Computed values

Task: estimate the diffusion Monte Carlo on cohesion (with LDA's fixed nodes, against r2SCAN) result for potassium dithionate (space group P321).
Answer: DMC correction to E_coh -0.09 eV/atom

Q: What does the RPA on formation and cohesion (on r2SCAN's orbitals) give for Hf2AlB6 (space group P6/mmm)?
A: The RPA cohesive energy is 6.15 eV/atom and the ACFDT-RPA formation energy is -0.649 eV/atom.

Task: estimate the r2SCAN+rVV10 result for RbH3P2O6 (space group P-1).
Answer: magnetization M 0.00 μ_B/atom

Q: What does r2SCAN+U give for BaAg2MnV2O8 (space group P-3)?
A: The theoretical min. direct gap is 2.56 eV.